First-principles data

Crystal, Space group, Case, Method, Remark, Interstitial Cu migration barrier along the lowest-energy path [eV]
CeNi(BO3)2, #148, -, "r2SCAN+U (on a learned potential's structures, which DFT didn't relax again where its forces were small, with any size correction from that potential's own relaxations)", -, 0.574
TbBi2O4Br, #123, -, "r2SCAN (on a learned potential's structures, which DFT didn't relax again where its forces were small, with any size correction from that potential's own relaxations)", -, 0.456
SrSiTeO6, #149, -, "r2SCAN (on a learned potential's structures, which DFT didn't relax again where its forces were small, with any size correction from that potential's own relaxations)", here with no correction for the supercell's size, 0.767
BaSr4Au2O8, #139, -, "r2SCAN (on a learned potential's structures, which DFT didn't relax again where its forces were small, with any size correction from that potential's own relaxations)", -, 1.36
NaTbO2, #166, -, "r2SCAN (on a learned potential's structures, which DFT didn't relax again where its forces were small, with any size correction from that potential's own relaxations)", -, 0.407
ZnAl2GeN4, #121, -, "r2SCAN (on a learned potential's structures, which DFT didn't relax again where its forces were small, with any size correction from that potential's own relaxations)", -, 1.399
Bi3VO7, #2, -, "r2SCAN (on a learned potential's structures, which DFT didn't relax again where its forces were small, with any size correction from that potential's own relaxations)", -, 0.526
HfSiO4, F-43m, "ion: Cu, by: interstitial, directions: 1", "r2SCAN (on a learned potential's structures, which DFT didn't relax again where its forces were small, with any size correction from that potential's own relaxations)", here with no correction for the supercell's size, 0.9
RbB3O5, P212121, "ion: Cu, by: interstitial, directions: 1", "r2SCAN (on a learned potential's structures, which DFT didn't relax again where its forces were small, with any size correction from that potential's own relaxations)", here with no correction for the supercell's size, 0.768
orthorhombic Ni3(AsO4)2, -, -, "r2SCAN (on a learned potential's structures, which DFT didn't relax again where its forces were small, with any size correction from that potential's own relaxations)", -, 0.899
Sc2(CN2)3, #167, -, "r2SCAN (on a learned potential's structures, which DFT didn't relax again where its forces were small, with any size correction from that potential's own relaxations)", -, 1.323
Ga2GeO5, #58, -, "r2SCAN (on a learned potential's structures, which DFT didn't relax again where its forces were small, with any size correction from that potential's own relaxations)", -, 2.168
La2O2(CO3), #40, -, "r2SCAN (on a learned potential's structures, which DFT didn't relax again where its forces were small, with any size correction from that potential's own relaxations)", here with no correction for the supercell's size, 1.646
Mg2ZnO3, #71, "ion: Cu, by: interstitial, directions: 1", "r2SCAN (on a learned potential's structures, which DFT didn't relax again where its forces were small, with any size correction from that potential's own relaxations)", -, 1.089
forsterite (Mg2SiO4), Pnma, "ion: Cu, by: interstitial, directions: 1", "r2SCAN (on a learned potential's structures, which DFT didn't relax again where its forces were small, with any size correction from that potential's own relaxations)", -, 0.98
SrTiTeO6, #149, -, "r2SCAN (on a learned potential's structures, which DFT didn't relax again where its forces were small, with any size correction from that potential's own relaxations)", here with no correction for the supercell's size, 0.37
tephroite (Mn2SiO4), -, "ion: Cu, by: interstitial, directions: 1", "r2SCAN (on a learned potential's structures, which DFT didn't relax again where its forces were small, with any size correction from that potential's own relaxations)", -, 1.096
LaTiSbO6, #149, -, "r2SCAN (on a learned potential's structures, which DFT didn't relax again where its forces were small, with any size correction from that potential's own relaxations)", here with no correction for the supercell's size, 0.546
La3GaO6, #36, "ion: Cu, by: interstitial, directions: 1", "r2SCAN (on a learned potential's structures, which DFT didn't relax again where its forces were small, with any size correction from that potential's own relaxations)", -, 0.27
cubic spinel ZnIn2O4, -, "ion: Cu, by: interstitial, directions: 1", "r2SCAN (on a learned potential's structures, which DFT didn't relax again where its forces were small, with any size correction from that potential's own relaxations)", -, 0.31
rhombohedral BiFeO3, R3c, "ion: Cu, by: interstitial, directions: 1", "r2SCAN+U (on a learned potential's structures, which DFT didn't relax again where its forces were small, with any size correction from that potential's own relaxations)", here with no correction for the supercell's size, 0.835
CaV2O6, #12, -, "r2SCAN (on a learned potential's structures, which DFT didn't relax again where its forces were small, with any size correction from that potential's own relaxations)", here with no correction for the supercell's size, 0.34
gamma-Ca2SiO4, #62, -, "r2SCAN (on a learned potential's structures, which DFT didn't relax again where its forces were small, with any size correction from that potential's own relaxations)", -, 0.324
MgZrN2, #141, -, "r2SCAN (on a learned potential's structures, which DFT didn't relax again where its forces were small, with any size correction from that potential's own relaxations)", -, 0.799